Computed values

cubic Al1 O6 Sr2 Zr1 (Fm-3m), titanium on the zirconium site, on 1 of 4 sublattice sites; HSEsol (remark: doubtful: the cells may be in different spin or electronic states, so their differences needn't come from the stated change); density of states N(E) averaged over approximately E_F ± 0.4 eV: 0.227 states/eV per atom
(001)-oriented cubic Co1 S1 Se1 surface (P213), 5.6 Å thick film; PBEsol+SOC (remark: doubtful: it includes the strain energy of another functional's geometry); surface energy σ: 0.69 J m-2
tetragonal Cu3 Sb1 Se4 (I-42m); rMS-RPBEl; density of states N(E) averaged over approximately E_F ± 0.4 eV: 0.344 states/eV per atom
(10-11)-oriented rhombohedral Pt2 Sn3 surface (R-3c), 8.3 Å thick film; DFT (r2SCAN) (remark: doubtful); density of states N(E) averaged over approximately E_F ± 0.2 eV: 0.472 states/eV per atom